{"formula": "amorphous Si3N4 with 4.3×10¹⁴ cm⁻² NH2 and 4.3×10¹⁴ cm⁻² NH", "case": "reaction N-H* + Y(MeCp)3 → N-Y(MeCp)2* + MeCpH (Y(MeCp)3 = tris(methylcyclopentadienyl)yttrium), surface cell area 1.16 nm²", "xc": "r²SCAN+rVV10", "remark": "its edge-sharing tetrahedra may be unusually reactive; one patch of a glass that a learned potential made; the reference surface relaxed to a lower form; the slab has a lower form", "interatomic distance across the newly formed Y–N bond in the relaxed product [Å]": 2.22}